Simulation summary

Formula  Case  Method  Remark  Result
the reaction RuH2(PF3)4* → RuH(PF3)4* + H* on Ru/Si-terminated CsCl-type RuSi(110)  -  optB88-vdW//rev-vdW-DF2  this method puts whole depositions too far uphill  ΔE_rxn (species adsorbed separately) -0.15 eV
gaseous NH2I  -  PBE0-D3(BJ)  -  dipole moment 1.54 D; energy of the highest occupied molecular orbital -6.97 eV; calculated E_gap (HOMO-LUMO) 5.06 eV; ZPVE 67.1 kJ/mol; molar entropy under standard conditions of pressure, 298 K 259 J/(mol K); strongest IR band position (harmonic) 944 cm-1
amorphous InGaZnO4 (cooled at 3 K/ps)  O atom (bonded to 1 In, 1 Ga and 1 Zn at 1.82 to 2.09 Å), defect-free, quenched sample 5  r2SCAN with semicore states  such values missed their lab check; a learned potential made the glass  ¹⁷O QCC (C_Q) 5.73 MHz
amorphous Al2O3 with 7.2 OH per nm²  MoCl5 adsorbed on a full inhibitor layer of 1,2,4-triazole (bound by triazole + OH* → C2H2N3* + H2O; 2.7 per nm²), less one molecule per cell,, 1.11 nm² cell, gas at 10 Pa  transition-state theory on r2SCAN+rVV10  not checked against measurements; one patch of a glass that a learned potential made; the slab has a lower form; with estimated vibrations  log10 of the equilibrium site occupancy (fraction of sites) by the intact molecule at 400 °C, neglecting reactions -1.2
orthorhombic (oIII, Pca2_1) Hf0.5Zr0.5O2 with 3.12% of its oxygen sites left vacant without charge compensation  (001) epitaxial film, 0% biaxial strain, alloy modeled by one Hf16Zr16O62 SQS  LDA  not checked against measurements  a-axis lattice constant 5.195 Å; lattice parameter b 4.998 Å; c-axis lattice parameter 4.992 Å
alpha-quartz silicon dioxide  Sn_Si–C_O complex, charge -1, spin 1/2, about C1 symmetry, nucleus: O with 2 Si at 1.60 to 1.64 Å, 2.81 Å from the atom with the most spin  PBEsol on HSE06 geometries  -  ¹⁷O A_iso -6.87 MHz; ¹⁷O axial hyperfine parameter b with A∥ = a + 2b -6.21 MHz; ¹⁷O quadrupole coupling constant -4.73 MHz; local spin population from Voronoi analysis 0.038 electrons
CH2OH* dissociation to HCHO* and H* on Mo/Si-terminated t-MoSi2(110)  -  rev-vdW-DF2  -  O–H distance in the transition state, breaking bond 1.30 Å; transition-state imaginary-mode wavenumber with immobile slab atoms, sign dropped 1311 cm-1; net adsorbate charge at the transition state from Bader analysis -0.95 e; ZPE correction to Ea,fwd -0.21 eV
gas-phase dissociative ionization e⁻ + C2HF3 → CHF=CF⁺ + F + 2 e⁻  parent molecule: trifluoroethylene  ωB97M-V//ωB97X-D3(BJ)  a ground state's spin is unsure  thermochemical threshold at 0 K 15.16 eV
amorphous Si36N22C28H54 (SiCN:H, [H] = 39 at.%)  reaction Si-CH3 + NH3 → Si-NH2 + CH4 of one molecule with one Si-CH3 bond, one typical bond, r = 1.87 Å, θ(Si–C–X) = 110°/111°/113°, nearest neighbors of attacked Si: 2 N and 2 C, of leaving C: 3 H and 1 Si  PBE0-D3(BJ) on r2SCAN+rVV10 geometries  the same calculation in r2SCAN+rVV10 missed its lab check on reaction energies; the glass is a bond-switching model  E_products − E_reactants (free molecule and empty glass as reactants, byproduct removed to the gas phase) -0.68 eV
clean RuAl(110) slab  surface Al atom (bonded to 6 Ru and 4 Al, and to As of the adsorbate; level with the adsorbate-free surface's top heavy atom) beside reacted AsH3 (split into AsH (on Al and Ru) and 2 × H (on Ru)), θ = 1.00 nm⁻²  r2SCAN ΔSCF on r2SCAN+rVV10 geometries  its lab check passed, but had no case like this; its calibration, in a metal, may not carry over; other products may be lower  BE(Al 2p3/2) relative to the Fermi edge with single-line experimental calibration 72.04 eV
O vacancy close to the Si(001)/Si4O5N2 interface  2.7 Å from interface 2 in a-Si4O5N2, coordinated by 2 Si  HISS  one site in one model; one charge is only metastable; the same calculation in HSE06 missed its lab check  thermodynamic charge-state transition energy (+1/0) from the top of the silicon valence band -0.27 eV
4H-SiC (P63mc) with Al on 1.56% of the Si sites (7.6×10²⁰ cm⁻³)  periodic array of neutral dopants, site beside 4 C (hexagonal), at the undoped r2SCAN lattice, site symmetry 3m, no spin-orbit coupling  r2SCAN  not checked against measurements; another form is close in energy, and other methods may prefer it  depth of the Fermi level below the VBM (pristine host, same hole density, compensating jellium) 0.134 eV
Si(100)-(2×1):H, one H per surface dimer atom  reaction Si-H* + AlEt3 → Si-AlEt2* + C2H6 (ligand exchange on a hydrogen-ended surface), 1.18 nm² surface cell  ωB97M-V//r2SCAN+rVV10  not checked against measurements  energy of adsorption before reaction, with negative values for bound states -0.78 eV; net reaction energy including product desorption, from separated reactants to separated products -0.89 eV; reaction energy from separated reactants to adsorbed products, before desorption -1.21 eV; desorption energy of the gaseous product 0.33 eV
gas-phase ion-pair formation e⁻ + Fe(iPr-amd) → Fe⁻ + iPr-amd⁺ (rearranged) + e⁻  iPr-amd: N,N'-diisopropylacetamidinato  ωB97M-V//ωB97X-D3(BJ)  not checked against measurements; a ground state's spin is unsure  thermochemical threshold at 0 K 8.03 eV
polar orthorhombic (Pca21) HfO2 with Ba on 3.12% of the cation sites and compensating vacancies on 1.56% of the O sites  (111) film at -1% biaxial strain, one quasi-random Hf31BaO63 cell  PBEsol  not checked against measurements  a-axis lattice constant 5.226 Å; lattice parameter b 5.002 Å; c-axis lattice parameter 5.048 Å
gas-phase reaction MoOF4 + Si(OH)3(Si(OH)3) → MoO(Si(OH)3)F3 + SiF(OH)3  second reactant: a molecular model of an oxygen vacancy, which is an Si-Si bond; surface modeled: silica  ωB97X-D3(BJ)  -  ΔSr(T = 298 K, P = 1 bar) 26.4 J/(mol K); zero-point energy difference (products minus reactants) -0.7 kJ/mol
SiClI3 adspecies on the Si-terminated (011) surface of IrSi (cell axes b < a < c)  -  rev-vdW-DF2  this method missed its lab check; some starts fell apart, so it may be short-lived  ΔE_ads (negative for stable adsorption) -0.89 eV; formation energy w.r.t. HCl(g) + SiH4(g) + HI(g) + H2(g) -3.65 eV
W (110), bare  reaction Ru(EtCp)2 → Ru(EtCp)* + EtCp* (Ru(EtCp)2 = bis(ethylcyclopentadienyl)ruthenium) at a full inhibitor layer of acetylacetone (enol) (bound by Hacac → C5H7O2* + ½ H2; 2.7 per nm²), 1.48 nm² supercell  rev-vdW-DF2//r2SCAN+rVV10  not checked against measurements; a structure isn't fully relaxed; from a constrained structure, not a true saddle; the inhibitors move aside, over an unknown barrier  ΔETS (vs. separated reactants) 4.70 eV; transition-state energy relative to the adsorbed state 5.38 eV; ΔE‡ shift of the TS level by the inhibitor (inhibited − uninhibited, best site on each) 7.59 eV
the fifth intermediate in the aqueous cleavage of the Si-N bond of Si(NHSiH3)2F-NHSiH3 (a cluster model of silicon nitride) by HF with H3O⁺  3 further explicit waters, etchant at 1 mol/L, its parts already together, associative path; at this point: adduct  ωB97M-V/SMD//B3LYP-D4  -  WBI of the Si–N bond to the leaving group 0.66; IAO partial charge of the central Si 1.83 e; IAO-derived partial atomic charge on the N being displaced -1.19 e; new-bond Si–O Wiberg index 0.53
Zn(C2H5)2 adsorbed on F-precovered Mo(110) with 10.7 F atoms per nm²  surface cell area 1.12 nm²  rev-vdW-DF2  this method missed its lab check on clean surfaces; the layer rearranges into a higher form than its reference, and a lower one may exist; an adsorbed state may be short-lived; the layer has a lower arrangement that the search missed  ΔE_ads (negative for stable adsorption) -1.43 eV
trigonally bonded (sp²) a-BN  reaction B-N + NH3 → B-NH2 + H-N of one molecule with one B-N bond, at a typical 1.47 Å bond making B–N–B angles of 110° and 122°, target B bonded to 3 N, leaving N to 3 B  PBE0-D3(BJ) on r2SCAN+rVV10 geometries  barely checked against measurements; the glass is a bond-switching model; probably about 0.2 eV too low, to judge by coupled cluster on molecules; the attacked bond doesn't fully break  reaction barrier measured from the free molecule and the empty glass 1.40 eV
Sb single atom on pristine 1H-phase WS2 monolayer, free-standing  -  RPBE on r2SCAN+rVV10 geometries  the same calculation in r2SCAN+rVV10 missed its lab check  E_ads at the most favorable site, referenced to the isolated atom, positive for binding -0.09 eV; energy of the transition state for crossing the sheet, with the free atom as zero 8.57 eV
gaseous Nb(SH)⁻  quartet, anion of: (sulfanyl)niobium  ωB97X-D3(BJ)  a ground state's spin is unsure  harmonic normal-mode frequency no. 1 of 3 counted from the lowest 322 cm-1; harmonic normal-mode frequency no. 2 of 3 counted from the lowest 498 cm-1; harmonic normal-mode frequency no. 3 of 3 counted from the lowest 2662 cm-1
amorphous In-Ga-Zn oxide (In:Ga:Zn = 3:1:1)  O atom (bonded to 3 In and 1 Ga; 3.62 Å from the defect) at an O vacancy (charge +2; the missing O was bonded to 2 In and 2 Zn; nearest metals In at 2.0 Å, Zn at 2.3 Å, Zn at 2.3 Å, In at 3.0 Å and Zn at 3.4 Å)  LAK on r2SCAN geometries  such values missed their lab check; a learned potential made the glass; includes a lasting rearrangement of the glass  ¹⁷O QCC (C_Q) -2.52 MHz